Calculated properties

Formula & Space group & System & Functional & Remark & Result \\
\hline
amorphous SiO2 with 4.1×10¹⁴ OH/cm² & - & tetrakis(dimethylamido)hafnium adsorbed on a full inhibitor layer of benzotriazole (bound by benzotriazole + OH* → C6H4N3* + H2O; 2.1 per nm²), lateral cell area: 1.45 nm² & HSE06-D3(BJ)//r2SCAN+rVV10 & not checked against measurements; one patch of a glass that a learned potential made; the slab has a lower form & molecular adsorption energy (negative if bound) -0.95 eV \\
gas-phase dissociative ionization e⁻ + NEt3 → CH3CH2N(CH2CH2)CH2CH3⁺ (rearranged) + H + 2 e⁻ & - & parent molecule: triethylamine & B2GP-PLYP-D3(BJ)//ωB97X-D3(BJ) & this method's mean absolute error is over its lab check's limit & reaction threshold energy from thermochemistry at 0 K 8.54 eV \\
the reaction SiH3N(C(CH3)(NCH3))(CH3)* → SiH2N(C(CH3)(NCH3))(CH3)* + H* on Ru(0001) & - & - & harmonic transition-state theory on RPBE//rev-vdW-DF2 & it probably has a faster way to split; no saddle, as the path falls straight to the products; a reactant or product has no intact minimum & log10(k_rev/s⁻¹) at 300 °C, per site at unit coverages 7.1 \\
Zr(NMe2)4 adsorbed on β-Si3N4(0001) with 6.0 F and 6.0 NH per nm² & - & coverage 0.67 per nm², intact & r2SCAN+rVV10 & not checked against measurements; at best metastable, as a reacted form is lower in r2SCAN+rVV10 & adsorption energy, defined as E(adsorbate/surface) − E(surface) − E(free adsorbate) -0.77 eV \\
amorphous InGaZnO4 (cooled at 3 K/ps) & - & O atom (neighbours Zn at 1.94 Å (which has 4 O), Zn at 1.96 Å (5 O), In at 2.30 Å (5 O); 2.32 Å from the defect) at interstitial H (charge 0; as H on metal; nearest metals Zn at 1.8 Å, Zn at 1.9 Å, Ga at 2.5 Å, Zn at 2.8 Å and Ga at 3.2 Å) & HSE06 on r2SCAN geometries & a learned potential made the glass; the structure isn't a minimum in HSE06; this form is never the stable one in HSE06 & A_iso(¹⁷O) -36.0 MHz; ¹⁷O HFC tensor principal value of least magnitude -2.0 MHz; principal value of A(¹⁷O) with the second-largest magnitude -3.0 MHz; ¹⁷O HFC tensor principal value of greatest magnitude -103 MHz \\
the reaction Al(CH3CH(CH2)CH3)2(Cp)* → Al(CH3CH(CH2)CH3)(Cp)* + CH3CH(CH2)CH3* on Al-terminated Al3Ti(110) & - & - & r2SCAN+rVV10//rev-vdW-DF2 & the same calculation in rev-vdW-DF2 missed its lab check; the path may rise further; only an estimate, as no saddle converged & intrinsic activation energy of the surface step, from the adsorbed reactant 0.79 eV; Ea,app (from the gas-phase reactant) -0.05 eV \\
elemental silicon-I & - & Re interstitial (Re_i), charge -1, spin 1, about Td symmetry, nucleus: Si with 4 Si at 2.31 to 2.35 Å, 4.76 Å from the atom with the most spin, mean of 4 alike & r2SCAN on HSE06 geometries & sensitive to the k-mesh; the isotropic part lacks core polarization & isotropic part of the ²⁹Si hyperfine tensor 6.77 MHz; anisotropic ²⁹Si hyperfine constant b (A∥ = a + 2b) 0.45 MHz \\
AlClF2* → AlClF* + F* on Al/Co-terminated CoAl(110) & - & - & rev-vdW-DF2 & this method puts whole depositions too far uphill & ΔrE for separately adsorbed species 0.63 eV \\
unimolecular decomposition GeClI3⁻ → I + GeClI2⁻ in vacuum & - & - & ωB97M-V//ωB97X-D3(BJ) & not checked against measurements & fragmentation energy at 0 K 0.99 eV \\
third intermediate in the aqueous cleavage of the Si-O bond of SiF3-OB(OH)3⁻ (a cluster model of borosilicate glass) by water & - & 3 further explicit waters, in pure water, associative path; at this point: adduct & ωB97M-V/SMD//B3LYP-D4 & - & Wiberg bond order (WBO) of the silicon–oxygen bond to the leaving group 0.45; intrinsic atomic orbital (IAO) charge on the Si center 2.02 e; partial charge on the leaving oxygen from intrinsic atomic orbital analysis -0.75 e \\
reaction Cu(iPr-amd)* → Cu* + iPr-amd* on Al-terminated θ-CuAl2(001) precovered with 6.6 CH3 per nm² & - & 1.83 nm² cell, iPr-amd: N,N'-diisopropylacetamidinate & harmonic transition-state theory on optB88-vdW//rev-vdW-DF2 & the same calculation in rev-vdW-DF2 missed its lab check on clean surfaces' barriers; the surface itself rearranges; the layer rearranges into a higher form than its reference, and a lower one may exist; may be too fast, as any rise to the separated fragments isn't counted & log10 of the forward rate constant in s⁻¹ at 200 °C -0.1; log10 of the forward rate constant in s⁻¹ at 300 °C 2.1; log10 of the forward rate constant in s⁻¹ at 400 °C 3.7; log10 of the reactive sticking coefficient at 300 °C, neglecting site blocking by the layer 0.0 \\
thermal atomic layer deposition of TiSi2 on the Si-terminated (021) surface of C49-phase TiSi2 (lattice parameters a < c < b) using TiCl4 followed by SiH2I2 & - & doses: 10 Pa for 2 s then 100 Pa for 10 s, with 5 s purges & a mean-field microkinetic model on optB88-vdW//rev-vdW-DF2 (worse than guessing on published processes) & this model missed its lab check; no growth of TiSi2; that may be false, as this functional puts deposition too far uphill & net Si loading per cycle at T = 100 °C 0.00 atoms/nm²; net Ti loading per cycle at T = 100 °C 0.00 atoms/nm²; net Si loading per cycle at T = 300 °C -0.011 atoms/nm²; net Ti loading per cycle at T = 300 °C -0.0053 atoms/nm² \\
single Sn_Al defect in the first atomic layer of NiAl(110) (Al/Ni termination) & - & - & RPBE on rescaled rev-vdW-DF2 geometries & the same calculation in rev-vdW-DF2 missed its lab check on pure metals & substitutional defect formation energy with chemical potentials from solid α-Sn and solid Al 0.06 eV; E_segr from a like site at 4.2 Å depth to this site (negative if exothermic) -1.60 eV \\
amorphous oxide with a metal composition of In:Ga:Zn = 1:3:2 & - & Ga atom (bonded to 4 O at 1.84 to 1.94 Å), quenched structure 1, no defects & HSE06 on r2SCAN geometries & such values missed their lab check; a learned potential made the glass & ⁷¹Ga QCC (C_Q) 17.2 MHz \\
SrTiO3 in the perovskite structure with 1 H_i and 1 Ti-site Ga per 8 f.u. & - & most stable of the arrangements considered, mechanically free, symmetry Pm, pseudocubic a, b, c from shortest to longest & PBEsol on r2SCAN+rVV10 geometries & this method missed its lab check; its symmetry isn't settled & optical dielectric constant along the a axis 5.81; ε∞ along b 5.64; clamped-ion dielectric constant in the c direction 5.91 \\
gas-phase dissociation In(MeCp)⁺ → In⁺ + MeCp & - & - & ωB97M-V//ωB97X-D3(BJ) & not checked against measurements; a structure keeps a stray imaginary mode & fragmentation energy at 0 K 1.31 eV \\
an isolated pair of neutral Cu and Zr atoms & - & lowest electronic state found, spin-unrestricted & scalar-relativistic r2SCAN & - & ⟨S²⟩ at 0.6 Å 8.75; ⟨S²⟩ at 0.7 Å 3.78; ⟨S²⟩ at 0.8 Å 3.78; ⟨S²⟩ at 0.9 Å 3.77; ⟨S²⟩ at 1 Å 3.77; ⟨S²⟩ at 1.1 Å 3.77 \\
atomic H adsorbed on N-terminated ε-TaN(10-11) & - & - & RPBE//rev-vdW-DF2 & the same calculation in rev-vdW-DF2 missed its lab check & E_form (ref. H2(g)) -0.80 eV \\
the reaction Ir(C2H4)2(acac)* + H* → Ir(C2H4)2* + Hacac* on Ir(111) & - & Hacac: acetylacetone (enol), acac: acetylacetonate & rev-vdW-DF2 & this method puts whole depositions too far uphill & ΔrE for separately adsorbed species -0.41 eV \\
H at an interstitial site in a-Ga2O3 & - & 180-atom supercell, sample 2, EF at the CBM, referenced to ½H2 & DD-PBE0 & a learned potential made the glass; the activation energy is too high, to judge by measurements & sum of the lowest formation energy and the long-range migration barrier, charge +1 1.73 eV \\
single Cu adatom on Sb-substituted W(110) (Sb in 1/4 of the top layer) & - & - & transition-state theory on PBEsol with r2SCAN+rVV10's prefactor & not checked against measurements; the added element's arrangement is assumed; the prefactor is assumed, and may be tenfold off & surface exchange rate per path for the adatom at 25 °C 0.00025 s⁻¹; surface exchange rate per path for the adatom at 100 °C 0.43 s⁻¹; surface exchange rate per path for the adatom at 250 °C 2100 s⁻¹; surface exchange rate per path for the adatom at 400 °C 240000 s⁻¹ \\
NiSi & Pnma & dissolved Fe, rich limits set by the pure elements or spontaneous vacancies, ignoring other compounds & optB86b-vdW on r2SCAN geometries & not checked against measurements & equilibrium activation energy for diffusion by the interstitial mechanism, relative to its most stable site (Ni-rich limit) 3.22 eV; equilibrium activation energy for diffusion by the interstitial mechanism, relative to its most stable site (Si-rich limit) 4.20 eV \\
gas-phase reaction GaH2(NiPr2) → GaH2 + NiPr2 & - & - & a collision-limit estimate on PBE0-D3(BJ) & not checked against measurements & log10 k∞ (s⁻¹), upper bound, 200 °C -15.7; log10 k∞ (s⁻¹), upper bound, 300 °C -9.6; log10 k∞ (s⁻¹), upper bound, 400 °C -5.4 \\
clean m-HfO2(-111) & - & one impact of a neutral 25 eV Ar atom, incident along the normal, on a line that passes 0.80 Å from O 1.2 Å below the top and 1.59 Å from Hf 1.2 Å below the top, slab at 0 K & RPBE on r2SCAN geometries & not checked against measurements; one trajectory, not a mean & E(relaxed slab) + E(departed species at rest) − E(initial slab) − E(free projectile) 1.14 eV \\